Calculations on a pair made of calcium substituting for aluminum and hafnium substituting for aluminum (Ca(Al)–Hf(Al)) in α-Al2O3 (#167) (charge +2, spin 1, about C1 symmetry, nucleus: Hf with 6 O at 2.00 to 2.08 Å, part of the defect, 5.36 Å from the atom with the most spin) with DD-PBE0 on HSE06 geometries (remark: the isotropic part lacks core polarization) yield an isotropic ¹⁷⁷Hf hyperfine coupling a of -0.13 MHz and an axial ¹⁷⁷Hf hyperfine coupling b (A∥ = a + 2b) of 0.02 MHz.
With HISS, we obtain for an O vacancy near the interface of amorphous ZrO2 on amorphous Al2O3 (4.1 Å into the amorphous Al2O3 from interface 1, at a site bonded to 3 Al) (remark: one site in one model; shallow levels aren't counted; a nearby site is lower; a lower state of another sort isn't counted; includes a wider rearrangement of the stack; a lower structure may be missing) a stable charge with the Fermi level at the VBM of amorphous ZrO2 of 2 e and a stable charge with the Fermi level at the CBM of amorphous ZrO2 of 0.00 e.
With r2SCAN molecular dynamics, we obtain for one impact of a neutral 25 eV He atom on Br-passivated 2×1 Si(100) surface with each dimer atom capped by a single Br (normal incidence, aim point 0.1 Å from the highest-lying Si, line–atom distances 0.77 Å (Br, 2.1 Å above top) and 0.10 Å (Si, at top), 0 K slab, depth = distance below the highest host atom, negative when above) (remark: one trajectory, not a mean) a kinetic energy of the slab (at 0.4 fs) of 0.00 eV, a kinetic energy of the slab (at 2.2 fs) of 0.00 eV, a kinetic energy of the slab (at 4.1 fs) of 0.00 eV, a kinetic energy of the slab (at 6.2 fs) of 0.06 eV, a kinetic energy of the slab (at 7.7 fs) of 0.32 eV and a kinetic energy of the slab (at 8.8 fs) of 0.72 eV.
Calculations on H interstitial near Si3N4 on both polar faces of GaN (amorphous Si3N4 side of interface 1, 2.7 Å in, GaN Ga face (0001), bonds to 1 N when q = +2, to 1 Si when q = -1) with DFT-r2SCAN (remark: one site in one model; shallow levels aren't counted; the defect moves or rebonds away from this site; its depth differs with its charge) yield a stable charge with the Fermi level at the VBM of GaN of 1 e and a stable charge with the Fermi level at the CBM of GaN of -1 e.
Calculations on a pair made of carbon substituting for oxygen and lanthanum substituting for hafnium (C(O)–La(Hf)) in monoclinic HfO2 (#14) (3-fold Hf-coordinated O site, mean distance 2.08 Å, total magnetic moment 2 μB for q = +1 and 1 μB for q = 0, metastable configuration for q = 0) with DD-r2SCAN (remark: it has rearranged away from the named sites; one charge is never the lowest (negative U); such values missed their lab check) yield a relaxation energy (charge +1, from the geometry of charge 0) of 1.29 eV, a Huang Rhys factor (charge +1, from the geometry of charge 0) of 41, an effective phonon energy (charge +1, along the +1/0 configuration coordinate) of 27 meV, a relaxation energy (charge 0, from the geometry of charge +1) of 1.11 eV, a Huang Rhys factor (charge 0, from the geometry of charge +1) of 34 and an effective phonon energy (charge 0, along the +1/0 configuration coordinate) of 27 meV.
Calculations on substitutional gallium (Ga_Si) near the interface in an amorphous SiO2-on-InGaZnO4 stack, both layers amorphous (4-coordinated site (all O) in amorphous SiO2, 5.7 Å away from interface 2) with DFT-r2SCAN (remark: one site in one model; shallow levels aren't counted) yield a stable charge with the Fermi level at the VBM of amorphous InGaZnO4 of 1 e and a stable charge with the Fermi level at the CBM of amorphous InGaZnO4 of -1 e.
With rev-vdW-DF2//r2SCAN+rVV10, we obtain for the reaction In* + F* + Htfac(g) → In(tfac)* + HF(g) (tfac = trifluoroacetylacetonate) at a top In atom (originally bonded to 6 F) on (01-12) surface of InF3 (1.17 nm² slab cell) (remark: not checked against measurements) a reaction energy of the ligand's uptake of -0.28 eV.
Calculations on a Zn atom (bonded to 4 O; 3.33 Å from the defect) at an O vacancy holding one H (charge +1; as H on metal; the missing O was bonded to 4 Zn; nearest metals Zn at 1.7 Å, Zn at 1.9 Å, Zn at 2.1 Å, Zn at 2.4 Å and Zn at 3.4 Å) in amorphous gallium zinc oxide with an atomic Ga:Zn ratio of 1:2 with DFT-r2SCAN (remark: not checked against measurements; a learned potential made the glass; without the cell's charged background, about 0.2 eV higher per unit of positive charge; with the core hole its sign may differ) yield an initial-state Zn 1s binding-energy shift (relative to its element's mean in the defect-free film) of -0.10 eV and an initial-state Zn 1s binding-energy shift (relative to the same atom without the defect) of -0.10 eV.
Calculations on a C atom (in C3H9Si; bonded to 3 H and Si; one of 3 alike) of reacted SiMe3Cl (split into C3H9FSi (with F from the slab, with no bond to the surface) and Cl (on In)) on fluorinated bixbyite In2O3(111), with 3.4 bridging F per nm² (coverage 0.56 per nm²) with r2SCAN ΔSCF on r2SCAN+rVV10 geometries (remark: its lab check passed, but had no case like this; other products may be lower) yield a core-level C 1s binding energy (from the vacuum level of the adsorbate-free surface, calibrated to one measured line) of 289.84 eV.
With HSE06 on r2SCAN+rVV10 geometries, we obtain for In-doped polar orthorhombic HfO2 (Pca2₁) with In on 6.25% of cation sites and charge-compensating vacancies on 1.56% of O sites (uniform switching with polar-spacer interchange, (111) film, ε_biax = +2%, one quasirandom Hf30In2O63 cell) (remark: not checked against measurements; may be too low, as this method's own top may lie elsewhere; another path to the same state is lower) a switching barrier of 34.8 meV per formula unit.
Calculations on a B dopant on a Zn site in ordered ZnSe0.25S0.75 (P-43m) (alloy with ordered site occupancies) with DD-RSH-CAM (remark: this method missed its lab check) yield a highest stable charge of 1 e and a lowest stable charge of -1 e.
Calculations on a single Mg adatom on Al(100) with transition-state theory on PBEsol with r2SCAN+rVV10's prefactor (remark: the same calculation in r2SCAN+rVV10 missed its lab check on barriers; the prefactor is assumed, and may be tenfold off) yield a rate per path of exchange with a surface atom (25 °C) of 1e+07 s⁻¹, a rate per path of exchange with a surface atom (100 °C) of 1.6e+08 s⁻¹, a rate per path of exchange with a surface atom (250 °C) of 3.5e+09 s⁻¹ and a rate per path of exchange with a surface atom (400 °C) of 2e+10 s⁻¹.
With PBEsol on rescaled r2SCAN geometries, we obtain for interstitial Br in Ni2Si (Pnma) (Br takes a site of Si and pushes that atom out, under 1 bar of Br2, if no compound forms) (remark: not checked against measurements; the whole cell distorts with the interstitial, so it may depend much on the cell's size; the small cell strains the interstitial, raising its energy) a log10 of the solubility in Br atoms per host atom (100 °C) of -101.0, a log10 of the solubility in Br atoms per host atom (400 °C) of -58.0 and a log10 of the solubility in Br atoms per host atom (800 °C) of -38.0.
With PBE0-D3(BJ)/SMD//B3LYP-D4 with no outer waters, we obtain for the reduction of aqueous [WO2F(OH)(H2O)2] by one electron and one H⁺ to give [WOF(OH)2(H2O)2] (remark: the same calculation in ωB97M-V/SMD missed its lab check; the method's mean absolute error on like measurements is 0.38 V) a standard reduction potential vs SHE of -0.55 V.
With r2SCAN with HSE06 band edges, we obtain for an interstitial tungsten atom (W(i)) in cubic ordered In0.25Al0.75As (#215) (chemically ordered alloy, growth conditions giving the lowest formation energy, Δμ(W) = 0 eV with respect to elemental W) (remark: a lower state may be missing; an unsure finite-size correction; not checked against measurements) a formation energy with Fermi level at valence band top (charge +3) of 2.90 eV.
With r2SCAN-D4/SMD//B3LYP-D4, we obtain for the aqueous oxidation of the Si-Ge bond of Si(OH)3-Ge(SiH3)3 (a cluster model of SiGe) by H2O2 (3 further explicit waters, etchant at 1 mol/L, an alternative to the lowest path found, multistep oxidation) (remark: this method missed its lab check; ωB97M-V's barriers for Ge and SiGe are far above those from measured etch rates) a Gibbs energy barrier at 25 °C (largest rise from the reactants or any minimum reached first) of 59.8 kJ/mol.
With LDA on r2SCAN+rVV10 geometries, we obtain for a ferroelectric Pca2_1 ZrO2(001) film sandwiched between W(110) electrodes under short-circuit conditions (8 cation planes thick, bcc W strained to fit the film, abrupt single-domain model, polarization counted from cubic fluorite, polarized from bottom to top, with one O moved from the film's outermost layer into the electrode at the top interface, one per 80 Å², neutral cell) (remark: the same calculation in r2SCAN+rVV10 missed its lab check) an energy to move that O into the electrode of 2.69 eV.
Calculations on the surface reaction NH3* → NH2* + H* over Ir(211) in the presence of 1.6 adsorbed acac groups per nm² (1.82 nm² cell, acac: acetylacetonate) with optB88-vdW//rev-vdW-DF2 (remark: the same calculation in rev-vdW-DF2 missed its lab check on clean surfaces' barriers; the layer has a lower arrangement that the search missed; counts from the reactant's rearranged layer; the search may have missed a lower arrangement of the layer; the clean surface's cell may differ in width) yield an energy of the transition state less that on the clean surface, both relative to the gas of 0.22 eV.
Calculations on the reaction Y* + 3 F* + 2 HI(g) → Y vacancy + YFI2(g) + 2 HF(g) at a top Y atom (originally bonded to 3 O and 3 F) on fluorinated bixbyite Y2O3(111), with 3.1 F per nm² (1.94 nm² cell) with rev-vdW-DF2//r2SCAN+rVV10 (remark: r2SCAN+rVV10 missed its lab check on which materials etch) yield an overall reaction energy per atom removed of 8.18 eV.
With RPBE//rev-vdW-DF2, we obtain for the reaction Cu(C2H4)* → Cu* + C2H4* on Al/Cu-terminated η2-CuAl(001) (axes b < c < a) an activation barrier from the adsorbed reactant of 0.57 eV.
With a mean-field microkinetic model on r2SCAN+rVV10//rev-vdW-DF2 (worse than guessing on published processes), we obtain for the Cu(acac)2/HCHO thermal ALD process for Cu on Cu(111) (doses: 10 Pa for 2 s then 100 Pa for 10 s, with 5 s purges, acac: acetylacetonate) (remark: this model missed its lab check; the precursor already loosens a ligand as it lands; the model has no sink for the precursor's carbon, so any that stays limits growth; no growth of Cu; that may be false, as this functional puts deposition too far uphill) a net Cu growth per cycle (100 °C) of 0.00 atoms/nm².
Calculations on an V atom dissolved interstitially in amorphous Ti35Al15N50 (largest interstitial voids as initial sites, relaxed, arithmetic mean over sites) with RPBE on r2SCAN geometries (remark: not checked against measurements; a learned potential made the glass) yield a solution energy (against bulk V) of 0.61 eV.
Calculations on the etch step *OH + *OH → *O + H2O(g) (H2O forming from OH and a neighbouring OH; once the site has reacted with 2 HBr) on clean rutile-type SnO2(110) (A_cell = 1.29 nm²) with transition-state theory on rev-vdW-DF2//r2SCAN+rVV10 (remark: not checked against measurements; sensitive to the slab's thickness; the initial surface may have a lower form; the products lie above the transition state) yield a log10 of the rate constant of crossing the barrier in s⁻¹ (25 °C) of -21.0, a log10 of the rate constant of crossing the barrier in s⁻¹ (250 °C) of -6.2 and a log10 of the rate constant of crossing the barrier in s⁻¹ (600 °C) of 1.7.
Calculations on the reaction AlH(CH3)2* → Al(CH3)2* + H* on Al/Ni-terminated NiAl(110) precovered with 3.2 PF3 per nm² (0.94 nm² cell) with harmonic transition-state theory on optB88-vdW//rev-vdW-DF2 (remark: the same calculation in rev-vdW-DF2 missed its lab check on clean surfaces' barriers) yield a log10 of the forward rate constant in s⁻¹ (200 °C) of 12.7, a log10 of the forward rate constant in s⁻¹ (300 °C) of 12.9, a log10 of the forward rate constant in s⁻¹ (400 °C) of 13.0, a log10 of the backward rate constant in s⁻¹ (300 °C, per site at unit coverages) of 11.7 and a log10 of the reaction probability per collision from the gas (300 °C, if the layer doesn't block it) of 0.0.
With ωB97M-V/SMD//B3LYP-D4, we obtain for Ge–O bond cleavage in Ge(OH)-OGeOH (a cluster model of GeO) by F⁻ in aqueous solution (explicit solvation by 3 further H2O, 1 mol dm⁻³ etchant, by an associative mechanism) (remark: this method missed its lab check) a Gibbs energy of the reactant complex relative to the separated reactants (25 °C) of 24.2 kJ/mol, a Gibbs energy of the first intermediate relative to the separated reactants (adduct, 25 °C) of 11.1 kJ/mol, a Gibbs energy of the second transition state relative to the separated reactants (2 H transfers, 25 °C) of 28.8 kJ/mol, a Gibbs energy of the second intermediate relative to the separated reactants (adduct, 25 °C) of 15.4 kJ/mol, a Gibbs energy of the third transition state relative to the separated reactants (2 H transfers, 25 °C) of 25.2 kJ/mol and a Gibbs energy of the third intermediate relative to the separated reactants (adduct, 25 °C) of 4.0 kJ/mol.
Calculations on one O guest atom on free-standing monolayer 1H-WSe2 with a top-and-bottom pair of V_Se (closest possible) (TS geometry for crossing the membrane) with RPBE-D3(0) on r2SCAN+rVV10 geometries (remark: bonds of the sheet break open) yield a net spin moment of 2 μB.
Calculations on a bilayer of PtSSe (S-Pt-Se from the bottom) on PtSSe (Se-Pt-S from the bottom) in AcB CbA stacking (anion positions in capital letters, lowest atomic plane first) with rev-vdW-DF2 with spin-orbit coupling (remark: not checked against measurements) yield a valence band maximum relative to the vacuum above (at 0.25 of the way from Γ to K) of -5.280 eV, a share of the valence band maximum on layer 1 from the bottom of 50 %, a share of the valence band maximum on layer 2 from the bottom of 50 %, a conduction band minimum relative to the vacuum above (at 0.50 of the way from Γ to M) of -4.494 eV, a share of the conduction band minimum on layer 1 from the bottom of 50 % and a share of the conduction band minimum on layer 2 from the bottom of 50 %.
Calculations on an O vacancy near the interface of HfO2/SiO2 on Si0.5Ge0.5(001) strained to Si (0.3 Å into the Si0.5Ge0.5 from interface 1, the upper (001) face of Si0.5Ge0.5 against SiO2, total charge 0, reaction: Si-Si + H2O → Si-OH + H-Si) with HSE06 + transition-state theory with a kT/h prefactor (remark: one path at one site in one model; not checked against measurements) yield a log10 of the zero-point-corrected reverse rate per second (at 125 °C) of -6.8 and a log10 of the zero-point-corrected reverse rate per second (at 400 °C) of 1.5.
With DFT-r2SCAN, we obtain for a Ga atom (neighbours O at 1.84, 1.84 and 1.93 Å; H at 1.55 Å; nearest metal Ga at 2.70 Å; 1.55 Å from the defect) at an O vacancy with one H 3.4 Å away (charge +1; as H on metal; the missing O was bonded to 2 Ga and 1 Zn; the metals nearest to the vacant site are Ga at 1.7 Å, Ga at 2.0 Å, Zn at 2.1 Å, Ga at 3.3 Å and Zn at 3.4 Å) in amorphous gallium zinc oxide with an atomic Ga:Zn ratio of 2:1 (remark: not checked against measurements; a learned potential made the glass; without the cell's charged background, about 0.2 eV higher per unit of positive charge; with the core hole its sign may differ) an initial-state Ga 1s binding-energy shift (relative to its element's mean in the defect-free film) of -0.21 eV and an initial-state Ga 1s binding-energy shift (relative to the same atom without the defect) of -0.62 eV.
Calculations on an As dangling bond (backed by two Ga and one As) with added F near the interface of Al2O3 on As-terminated GaAs(001) (1.2 Å from interface 2 on the GaAs side, bottom As-terminated GaAs(001) surface in contact with Al2O3) with DFT-r2SCAN (remark: one site in one model; the site was built around H, so may be tight; a lower structure may be missing; the passivant doesn't stay bonded at the defect; the defect moves or rebonds away from this site; its depth differs with its charge; not checked against measurements) yield a binding energy (positive if bound) relative to interstitial F 8.9 Å into the GaAs (Fermi level at mid-gap of GaAs) of 1.42 eV and a binding energy (positive if bound) relative to interstitial F 8.9 Å into the GaAs (Fermi level at the CBM of GaAs) of 1.42 eV.
Calculations on an O atom (bonded to 4 In; 2.86 Å from the defect) at interstitial H (charge -1; as a hydroxyl; nearest metals In at 2.6 Å, In at 2.6 Å, Ga at 2.8 Å, Ga at 2.9 Å and In at 2.9 Å) in amorphous indium gallium oxide with an atomic In:Ga ratio of 2:1 with DFT-r2SCAN (remark: such values missed their lab check; a learned potential made the glass; it may ionize in a larger cell; metals trap two of the electrons, and in HSE06 such forms are almost never as stable as charge +1; includes a lasting rearrangement of the glass) yield a quadrupole coupling C_Q of ¹⁷O of 1.97 MHz and a field-gradient asymmetry η of 0.20.
With HSE06 ΔSCF on r2SCAN+rVV10 geometries, we obtain for a surface O atom (bonded to 2 H and La; donating an H bond to O; 0.7 Å above the adsorbate-free surface's top heavy atom) beside reacted SiHCl3 (split into Cl2HSi (on O) and Cl (on La)) on (0001) face of hexagonal-phase La2O3 after hydroxylation, with OH at an areal density of 10.0 nm⁻² (at a coverage of 0.83/nm²) (remark: its lab check passed, but had no case like this; one of several forms of this termination; the surface is metastable, as it has a lower form; other products may be lower; a little less sure, as it converged slowly) a core-level O 1s binding energy (from the vacuum level of the adsorbate-free surface, calibrated to one measured line) of 536.13 eV.